Crystal & Case & Functional & Remark & Result \\
\hline
conversion of surface-bound Ir(N,N′-dimethylacetamidinato)(CO)$_{2}$ into Ir(CH$_{3}$NC(CH$_{3}$)NCH$_{2}$)(CO)$_{2}$* and an adsorbed H atom on a (111) iridium surface with a coadsorbed CO layer of 5.6 per nm² & 1.61 nm² cell, Me-amd: N,N'-dimethylacetamidinate & harmonic transition-state theory on optB88-vdW//rev-vdW-DF2 & the same calculation in rev-vdW-DF2 missed its lab check on clean surfaces' barriers; may be too fast, as any rise to the separated fragments isn't counted & log10 of the forward rate constant in s⁻¹ (200 °C) 2.3; log10 of the forward rate constant in s⁻¹ (300 °C) 3.8; log10 of the forward rate constant in s⁻¹ (400 °C) 4.9 \\
the reaction Ru(cymene)(tmm)* → Ru(cymene)* + tmm* on Ru(0001) precovered with 7.5 NH per nm² & 1.59 nm² cell, cymene: p-cymene, tmm: trimethylenemethane & harmonic transition-state theory on RPBE//rev-vdW-DF2 & the layer has a lower arrangement that the search missed; the layer rearranges into a lower form than its reference; only an estimate, as no saddle converged; may be too fast, as any rise to the separated fragments isn't counted; the reactant is unbound in this method, so this means little & log10 of the forward rate constant in s⁻¹ (200 °C) -28.1; log10 of the forward rate constant in s⁻¹ (300 °C) -21.2; log10 of the forward rate constant in s⁻¹ (400 °C) -16.4 \\
MoOCl$_{3}$* → MoCl$_{3}$* + O* on Mo(110) already carrying 10.7 × 10¹⁴ H adatoms/cm² & slab cell with a surface area of 1.12 nm² & harmonic transition-state theory on r²SCAN+rVV10//rev-vdW-DF2 & the same calculation in rev-vdW-DF2 missed its lab check on clean surfaces' barriers; it may split as it lands; may be too fast, as any rise to the separated fragments isn't counted & log10 of the forward rate constant in s⁻¹ (200 °C) 7.9; log10 of the forward rate constant in s⁻¹ (300 °C) 8.7; log10 of the forward rate constant in s⁻¹ (400 °C) 9.3 \\
Rh(hfac)(CO)$_{2}$* → Rh(hfac)(CO)* + CO* on Rh(211) at 11.2 B per nm² precoverage & 1.78 nm² cell, hfac: hexafluoroacetylacetonate & harmonic transition-state theory on r²SCAN+rVV10//rev-vdW-DF2 & the same calculation in rev-vdW-DF2 missed its lab check on clean surfaces' barriers; the slab's lower magnetic state isn't used; may be too fast, as any rise to the separated fragments isn't counted & log10 of the forward rate constant in s⁻¹ (200 °C) 11.5; log10 of the forward rate constant in s⁻¹ (300 °C) 11.8; log10 of the forward rate constant in s⁻¹ (400 °C) 12.0; log10 of the reaction probability per collision from the gas (300 °C) 0.0 \\